DFT results

A La-for-Y substitution (site 3 of 3) in Mg₄Y₅Ag (#123) (1 in 20) was studied in HSE06, where its density of states within about 0.4 eV of the Fermi energy equals 0.787 states/eV per atom. Within PBEsol, Rb2K2BeAs2 (R-3m) is found to have a lowest ω_opt(Γ) (< 0 if imaginary) of 33.71 cm⁻¹. Within r²SCAN, the (110) surface of Hf₅Co₄Zn (#123) (4.4 Å film) is found to have a density of states within about 0.2 eV of the Fermi energy of 0.635 states/eV per atom, a spin polarisation of the electronic states near the Fermi level of -5.93 % and a largest local magnetic moment (spin contribution) of 0.956 Bohr magnetons. LiCaBi (#62) was studied in LDA, where its calculated E_g equals 0.46 eV. Within rVV10, Sr substituting for La (next to 8 Ge and 4 Pt) in La2PtGe3 (Pmm2) (1 in 8) is found to have a density of states within about 0.4 eV of the Fermi energy of 0.477 states/eV per atom. The (110) surface of MgYPt₂ (#123) (7.3 Å film) was studied in HSE06, where its work function Φ equals 3.79 eV. Within optB88-vdW, the (100) surface of Nb8Au (I4/mmm) (19.3 Å film) is found to have a work function Φ of 4.04 eV. Within PBEsol, Mo substituting for Ti in BaTiO3 (Amm2) (1 in 8) is found to have a calculated largest gap near E_F of 1.478 eV and a calculated highest occupied to lowest unoccupied eigenvalue gap of 0.000 eV. As measured, undoped BaTiO3 (tetragonal, P4mm) has a band gap of 3.3 eV. Within HSE06, the (010) surface of Ag₂MnCr₂S₆ (#12) (15.4 Å film) is found to have a largest local magnetic moment (spin contribution) of 3.564 Bohr magnetons. Li₂SnF₆ (#150) was studied in evGW0@PBEsol, where its calculated E_g equals 10.45 eV. The (100) surface of In₃Ga₂P₅ (#119) (4.0 Å film) was studied in HSE06, where its mean nearest-neighbour (NN) spacing equals 2.389 Å, its film thickness t from the outermost nuclear positions equals 2.741 Å and its minimum interatomic distance equals 2.281 Å. Nb substituting for Ge in A15 Mo3Ge (Pm-3n) (12.5% Nb) was studied in HSE06, where its density of states within about 0.4 eV of the Fermi energy equals 0.436 states/eV per atom. Ba₂Pt₄InSn (#164) was studied in r²SCAN+SOC (remark: doubtful), where its density of states within about 0.2 eV of the Fermi energy equals 0.452 states/eV per atom. Within r²SCAN, the (100) surface of La6RuTe5 (C2/m) (11.0 Å film) is found to have a mean nearest-neighbour (NN) spacing of 2.998 Å, a film thickness t from the outermost nuclear positions of 10.46 Å and a minimum interatomic distance of 2.714 Å. AgAlSiTe₃Se (#1) was studied in r²SCAN, where its ΔH_f equals -0.37 eV atom⁻¹. Within PET-OMat-S (machine-learned potential), Co₄Pd₈Ni₃Pt (#160) is found to have a V/N of 13.6 A^3/atom. Within SCAN+rVV10, the neutral N vacancy (site 4 of 8) in Y₃Sc₂In₃N₈ (#8) (32-atom cell, from the pure elements) (remark: doubtful: it includes the strain energy of another functional's geometry) is found to have an energy of formation of 2.98 eV. Within PBEsol, the (112̄0) surface of Cd₄HgS₄Se (#160) (6.2 Å film) is found to have an E_vac − E_CBM of 4.27 eV. Within HSE06, S substituting for N (site 3 of 6) in In7N6As (P1) (1 in 12) is found to have an energy of substitution of -0.86 eV. Within r²SCAN, TiAu₃Zn₃ (#148) is found to have a density of states within about 0.4 eV of the Fermi energy of 0.385 states/eV per atom, a spin polarisation of the electronic states near the Fermi level of 22.10 % and a largest local magnetic moment (spin contribution) of 0.885 Bohr magnetons. Within PBEsol, a Ba-for-Sr substitution in SrSnO₃ (#74) (25% Ba) is found to have a median optical transition energy of 8.210 eV. HfPd₂Au₆ (#12) was studied in r²SCAN+SOC, where its density of states within about 0.2 eV of the Fermi energy equals 0.339 states/eV per atom. The (112̄0) surface of CaHgSn (#186) (9.6 Å film) was studied in r²SCAN+SOC, where its E_vac − E_CBM equals 3.49 eV. VW₃Pd₂ (#99) was studied in PBEsol, where its density of states within about 0.4 eV of the Fermi energy equals 0.831 states/eV per atom, its VRH shear modulus G equals 65.47 GPa, its VRH Young's modulus equals 181.5 GPa, its V₂Pd–W₂Pd mixing energy (P4/nmm endmembers as reference) equals 20.15 meV per atom, its Poisson's ratio (Voigt–Reuss–Hill average) equals 0.386 and its polycrystalline P-wave velocity equals 4.818 km s⁻¹. Within r²SCAN+D3(BJ)-ATM, the (010) surface of In4AsSb3 (C2/m) (10.4 Å film) is found to have a work function Φ of 4.56 eV. Within HSEsol, the (101̄0) surface of ZrNiGe (#186) (3.5 Å film) is found to have a work function Φ of 4.61 eV. Within LDA, the (110) surface of MgNbCo2 (P4/mmm) (8.6 Å film) (remark: doubtful: it includes the strain energy of another functional's geometry) is found to have an E_surf of 1.92 J/m2. Within r²SCAN, the (110) surface of TiRuFeGe (#216) (8.3 Å film) is found to have a film thickness t from the outermost nuclear positions of 6.456 Å. Neutral As on the Ga site (next to 2 As and 2 Sb) in Ga₂Al₂AsSb₃ (#25) (32-atom cell) was studied in r²SCAN, where its mean radial displacement of the defect's first coordination shell (positive outward) equals 0.113 Å and its maximum host-atom displacement equals 0.253 Å. Within HSE06, the (100) surface of Li₂ZnSiS₄ (#82) (13.8 Å film) is found to have a calculated direct gap E_g,dir of 4.219 eV. LaTlI (#164) was studied in SevenNet-0+D3(BJ) (machine-learned potential), where its bulk modulus B_0 equals 24 GPa. Within r²SCAN, CuGe₂As₃ (#9) is found to have a minimum interatomic distance of 2.339 Å.